{"compound": "tetragonal Sc2Ga3", "space_group": "P4/m", "method": "r²SCAN", "shear modulus [GPa]": 56, "Young's modulus E [GPa]": 134}
{"compound": "orthorhombic KAs2Te", "space_group": "Pnma", "method": "r2SCAN+rVV10", "heat of formation [eV per atom]": -0.50}
{"compound": "cubic NaMn7O12", "space_group": "Im-3", "method": "r2SCAN+U", "heat of formation [eV per atom]": -1.98}
{"compound": "tetragonal Na2NiF4", "space_group": "I4/mmm", "method": "r2SCAN+rVV10", "shear modulus [GPa]": 31, "Young's modulus E [GPa]": 81}